Computed values

| Compound | System | Theory | Remark | Shortest W–F bond [Å] | Longest W–F bond [Å] | Shortest W–O bond length to the surface [Å] | W-O bond length to surface (max) [Å] | Vertical offset Δz from the highest non-H atom of the pre-adsorption surface [Å] |
|---|---|---|---|---|---|---|---|---|
| hydroxylated α-Al2O3(0001) surface with 15.3 bridging OH groups per nm² | W atom (in F4W; bonded to 4 F, and to 3 O of the surface) of the adsorbed product of the step O-H* + O-WF5* → (O)2WF4* + HF (earlier: WF6 binds at O-H and loses F as HF), coverage 0.73 × 10¹⁴ cm⁻² | r2SCAN+rVV10 | the product may have lower forms | 1.88 | 1.91 | 1.89 | 2.26 | 1.4 |